DFT results

Ni6PtGe4 in P3m1; r2SCAN+rVV10; density of states within about 0.4 eV of the Fermi level 0.553 states/eV per atom
RuO2 in Pa-3, Sr substituting for Ru, 1 in 8; OFR2; density of states within about 0.4 eV of the Fermi level 0.623 states/eV per atom
Mo3VS6Se2 in P3m1, v_S (q = 0) (site 3 of 6), 36-atom cell; r2SCAN+D3(BJ); density of states within about 0.4 eV of the Fermi level 0.171 states/eV per atom; spin polarisation near the Fermi level -30.86 %; net spin moment of the cell 2.784 μB; largest spin moment on one atom 0.942 μB
Cd4LaLi in Pmma; MS-B86bl; density of states within about 0.4 eV of the Fermi level 0.532 states/eV per atom
Ti5Sn4 in P63/mcm, V_Ti (q = 0) (7-fold site), 36-atom cell; r2SCAN+SOC; density of states within about 0.4 eV of the Fermi level 0.779 states/eV per atom
Zr2Cu2Si2AsP in P4mm, neutral Cu interstitial, 32-atom cell; DFT (LDA); density of states within about 0.4 eV of the Fermi level 0.244 states/eV per atom
BaLaZn2Si2 in P-3m1, Mg_Zn, 1 in 8; DFT-r2SCAN; density of states within about 0.4 eV of the Fermi level 0.483 states/eV per atom
TaNbCo8Al2 in P3m1, V_Al (q = 0) (next to 3 Al, 12 Co and 1 Ta), 36-atom cell; DFT-r2SCAN; density of states within about 0.4 eV of the Fermi level 0.952 states/eV per atom; spin polarisation near the Fermi level -36.04 %; net spin moment of the cell 38.02 μB; largest spin moment on one atom 1.845 μB
ZrCoGe in P4/nmm; BLYP; density of states within about 0.4 eV of the Fermi level 0.774 states/eV per atom
Zr2VPdN in P4/mmm, C_N, 1 in 6; DFT-PBEsol (remark: doubtful); density of states within about 0.4 eV of the Fermi level 0.728 states/eV per atom; spin polarisation near the Fermi level -4.84 %; net spin moment of the cell 1.794 μB; largest spin moment on one atom 0.796 μB
Pt11Al5 in P2/m, Ir_Pt (site 1 of 7), 1 in 22; MS0; density of states within about 0.4 eV of the Fermi level 0.341 states/eV per atom
Pd2B in Pnnm; DFT-r2SCAN; density of states within about 0.4 eV of the Fermi level 0.254 states/eV per atom
Ti2PdAl8 in P4/mmm, Hf_Ti, 1 in 8; DFT-r2SCAN; density of states within about 0.4 eV of the Fermi level 0.440 states/eV per atom
Y3AlO in R-3m, Sn substituting for Al, 1 in 7; DFT-r2SCAN; density of states within about 0.4 eV of the Fermi level 0.626 states/eV per atom
TiIrGe in Pnma, neutral Ti vacancy, 24-atom cell; HISS; density of states within about 0.4 eV of the Fermi level 0.302 states/eV per atom
CoPt3 in Pm-3m, Ta substituting for Co, 1 in 8; DFT-PBEsol; density of states within about 0.4 eV of the Fermi level 1.306 states/eV per atom; spin polarisation near the Fermi level -42.80 %; largest spin moment on one atom 2.004 μB